First-principles data

Q: What does r²SCAN+SOC give for Ti3VMoC5 (space group Cm)?
A: The D(E) averaged from about 0.2 eV below to about 0.2 eV above E<sub>F</sub> is 0.311 states/eV per atom.